Calculated properties

clean Pd(111), surface Pd atom (bonded to 9 Pd, and to Cl of the adsorbate; level with the adsorbate-free surface's top heavy atom; one of 4 alike) beside reacted SiCl4 (split into Cl3Si (on Pd) and Cl (on Pd)), adsorbed at an areal density of 0.95/nm² | r²SCAN on r²SCAN+rVV10 geometries (remark: other products may be lower) | atoms-in-molecules (AIM) charge on Pd in the ground state 0.09 e | final-state partial charge on Pd from Bader analysis, including the charge of the core hole 0.26 e | full span of initial-state Pd 3d5/2 XPS shifts within the set of like atoms (highest − lowest) 0.15 eV